Simulation summary

MgNi6As4 (space group P-6m2) | DFT-HSE06 | average DOS within approximately ±0.4 eV of the Fermi level 0.352 states/eV per atom
Al2NbZr3C2 (space group P3m1) | WC | average DOS within approximately ±0.4 eV of the Fermi level 0.403 states/eV per atom
Al9PdAg5 (space group R3), +1.2% biaxial strain in the (10-10) plane | DFT-PBEsol | average DOS within approximately ±0.4 eV of the Fermi level 0.288 states/eV per atom | strain-induced change in total energy 2.492 meV/atom | half-trace of the in-plane stress tensor (compression negative) 1.870 GPa
V6HfP4 (space group P-6m2) | vdW-DF3-opt1 | average DOS within approximately ±0.4 eV of the Fermi level 0.861 states/eV per atom
Pd2PTe3 (space group P-3m1), on the lattice of Pd2AsTe3 | DFT-r2SCAN | average DOS within approximately ±0.4 eV of the Fermi level 0.409 states/eV per atom
Ba2CoPtN (space group P4/mmm), at 4 GPa | DFT-HSE06 | average DOS within approximately ±0.4 eV of the Fermi level 0.091 states/eV per atom | maximum local spin moment 1.706 μB
Pd20AgAu3 (space group I4/mmm), +0.8% uniaxial strain along [110] | DFT-r2SCAN | average DOS within approximately ±0.4 eV of the Fermi level 1.386 states/eV per atom | strain-induced change in total energy 0.159 meV/atom | uniaxial tensile stress (negative in compression) 0.443 GPa
CoMnB2 (space group Pmc2_1), at 6 GPa | SCAN | average DOS within approximately ±0.4 eV of the Fermi level 0.442 states/eV per atom | spin polarization P close to the Fermi level -44.31 % | maximum local spin moment 2.283 μB
IrO2 (space group Pa-3), +1.5% biaxial strain in the (001) plane | DFT-PBEsol | average DOS within approximately ±0.4 eV of the Fermi level 0.624 states/eV per atom | strain-induced change in total energy 6.510 meV/atom | half-trace of the in-plane stress tensor (compression negative) 7.395 GPa
SnGa2NiAg2La3 (space group Imm2) | DFT-PBEsol | average DOS within approximately ±0.4 eV of the Fermi level 0.679 states/eV per atom | energy relative to the ordered Amm2 structure 4.629 meV/atom
Nb2AsP (space group Cm) | LAK | average DOS within approximately ±0.4 eV of the Fermi level 0.233 states/eV per atom
Nb3TiSi2Sn2 (space group P-6m2) | M06-SX | average DOS within approximately ±0.4 eV of the Fermi level 0.345 states/eV per atom